We ran DFT-PBEsol on Zn at the Co position (site 1 of 3) in TiRu₂IrCo₄ (C2/m) (on 1 of 16 sublattice sites) and found that its electronic DOS in a window of about ±0.4 eV centered on the Fermi energy is 1.266 states/eV per atom, its near-E_F spin polarization is -2.15 %, its cell spin magnetic moment is 3.601 μB and its maximum local spin moment is 0.443 μB. When a neutral W-site vacancy (next to 4 Se and 2 Te) in Ta₂W₂Se₇Te (Pm) (24 atoms per supercell, pure elements as reference) is calculated with OFR2 (remark: doubtful: it includes the strain energy of another functional's geometry), the formation enthalpy is 2.45 eV. We ran DFT (r2SCAN) on Sn at the Ti position in Ti₃Zn₃N (Fd-3m) (on 1 of 12 sublattice sites) and found that its substitution energy E_sub is 2.99 eV. We ran HSE06+D3(BJ) on a neutral Ta-on-Hf antisite defect in HfTaSe₃Te (P3m1) (periodic cell with 24 atoms) and found that its electronic DOS in a window of about ±0.4 eV centered on the Fermi energy is 0.380 states/eV per atom. We ran DFT-PBEsol on RbAgF₂ (R-3m) and found that its G_H is 3.33 GPa, its VRH-averaged elastic modulus E is 9.41 GPa, its elastic stiffness coefficient c11 is 17.25 GPa, its elastic stiffness coefficient c12 is 11.60 GPa and its elastic stiffness coefficient c13 is 20.42 GPa. We ran DFT (r2SCAN) on SnZrBr₆(11-20) surface (R-3) (13.6 Å thick film) and found that its avg. NN distance r_NN is 2.594 Å, its slab thickness between the outermost nuclei is 14.33 Å and its minimum atomic pair distance r_min is 2.479 Å. When ordered Ga₀.₆Al₀.₄Sb(100) surface (C2) (4.8 Å thick film) is calculated with HISS, the ionization energy is 4.72 eV. We ran DFT-PBEsol on ordered In₀.₅Al₀.₅Se (R3m) and found that its V/N is 22.6 A^3/atom. We ran DFT-PBEsol on a (010) film of Pd₆Cu₅Ge (thickness ≈ 13 Å, indices referred to the ordered cell, Pt substituted for the outermost Cu) and found that its work function is 5.63 eV. We ran r2SCAN+rVV10 on a sheet of SnGeS₃ (P2₁/c) (1-layer-thick film) and found that its ionization energy is 5.86 eV. We ran r2SCAN+D3(BJ) on KRhSe₂(11-20) surface (R3m) (3.8 Å thick film) and found that its surface formation energy is 0.69 J/m2. We ran DFT (r2SCAN) on a neutral Cl-on-Br antisite defect in Rb₂MnCl₅Br (I4mm) (periodic cell with 36 atoms) and found that its mean radial displacement of the defect's first coordination shell (positive outward) is -0.026 Å and its largest host-atom relaxation distance is 0.040 Å.